{"compound": "SnSiGe2", "space_group": "#25", "system": "neutral V(Ge) defect (site 3 of 6), 32 atoms/cell", "method": "LDA", "largest spin moment on one atom [μB]": 0.000}
{"compound": "AlFeRuTa", "space_group": "#216", "method": "HSE06", "calculated widest gap near the Fermi level [eV]": 1.206, "calculated gap between filled and empty levels [eV]": 1.206}
{"compound": "CuIrS2", "space_group": "R-3m", "system": "(11-20) surface, 3.6 Å film", "method": "HSE06", "remark": "doubtful: it includes the strain energy of another functional's geometry", "surface energy [J/m2]": 1.00}
{"compound": "VMo3S4Te4", "space_group": "#6", "system": "Cl(Te) defect (site 3 of 4), site fraction 1/8", "method": "WC", "density of states within about 0.4 eV of the Fermi level [states/eV per atom]": 0.481}
{"compound": "Al4NAs3", "space_group": "#5", "system": "neutral N(As) defect (site 1 of 2), 48 atoms/cell", "method": "PBEsol", "density of states within about 0.4 eV of the Fermi level [states/eV per atom]": 0.158}
{"compound": "Heusler GaMnCo2", "system": "Lu(Mn) defect, site fraction 1/8", "method": "r2SCAN+rVV10", "substitution energy [eV]": 0.76}
{"compound": "In2Ga6P7As", "space_group": "Cm", "method": "PBE0", "calculated widest gap near the Fermi level [eV]": 2.481, "calculated gap between filled and empty levels [eV]": 2.481}
{"compound": "UB2O6", "space_group": "#5", "system": "isolated sheet, 2L", "method": "r2SCAN+D3(BJ)", "cleavage energy [J/m2]": 0.38}